DFT results

RPBE//rev-vdW-DF2 gives the reaction Co(CH2CHCH2)* → Co(CH2CHCH)* + H* on Co/Si-terminated CoSi2(110) (remark: this method puts whole depositions too far uphill) a reaction energy with each species adsorbed separately of 0.28 eV.

r2SCAN+rVV10 predicts that the reaction Si-N + HCl → Si-Cl + H-N of one molecule with one Si-N bond in silicon-rich hydrogenated amorphous silicon nitride (SiN:H) with 13% H (modelled as Si52N56H16) (mean over 3 typical bonds) (remark: this method missed its lab check on reaction energies; the glass is a bond-switching model; many such bonds gave no path; at some sites the attacked bond doesn't fully break) has a reaction energy relative to the gas-phase molecule and the pristine glass (negative = exothermic) of 0.66 eV.